Crystal & Space group & Functional & Remark & Energy of mixing ΔE_mix (reference states: Na3CuI4 and Ag3CuI4, both in space group P-43m) [meV per atom] \\
\hline
Na2AgCuI4 & P-42m, no. 111 & PBEsol & doubtful: the cell and its end members may not have kept one structure & 5.005 \\